With r²SCAN+rVV10 with HSE06 band edges, we obtain for Li_{Cd} in CdZn2Te3 [Cc] (in the growth environment that most promotes this defect) an E_form (EF at midgap) of -0.06 eV.
Calculations on the Y2Mg17 (0001) surface [R-3m] (outermost layer Y2Mg6, subsurface Mg and, on the other side, outermost layer Mg, subsurface 3 Mg) with r²SCAN yield a mean surface energy γ of 0.78 J/m2 and an average tensile surface stress (τ11 + τ22)/2 of 0.6 N/m.
With HSE06, we obtain for the B_{Ge}–Li_{i} pair in alpha-Ge (remark: shallow levels aren't counted) a charge state with the lowest formation energy at every EF in the gap of 0 e.
With r²SCAN, we obtain for the half-Heusler TiNiSn (100) surface (outermost layer Ni, subsurface TiSn, from the bulk band edges) an electron affinity of 3.87 eV.
With r²SCAN, we obtain for an isolated Fe solute atom in Cr2As [P-62m] (remark: it replaces Cr; with a chemical potential of 0.0 eV for the replaced atom) an E_sol relative to the pure solute element of 0.32 eV.
Calculations on the Li4Al3Ge3O12Br (110) surface [P-43n] (outermost layer half a layer of AlGe, subsurface 2 O) with r²SCAN yield a surface energy per unit area of 1.74 J/m2.
With r²SCAN, we obtain for V_{Cd}× in ilmenite-type CdGeO3 (cadmium chemical potential at its upper limit) a defect formation enthalpy ΔHf of 5.59 eV.
Calculations on CeGaO3 [Pnma] with r²SCAN+U yield an E above hull of 0.0 meV atom⁻¹ and a crystal density of 7.31 g/cc. In experiments on CeGaO3 (perovskite), the density is 7.333 g/cm³ (from unit-cell volume).